Calculated properties

Task: estimate the r²SCAN result for the (0001) surface of Pd3Te2 (R32) (5.3 Å film).
Answer: density of states N(E) averaged over approximately E<sub>F</sub> ± 0.2 eV 0.737 states/eV per atom

Task: estimate the PBEsol+DMFT result for a neutral Se monovacancy (V<sub>Se</sub>) (3-fold site) in CaCr<sub>2</sub>Se<sub>4</sub> (P2/m) (28-atom cell).
Answer: largest screened d-shell local moment in the paramagnetic phase 3.951 Bohr magnetons and max. instantaneous d moment 4.058 Bohr magnetons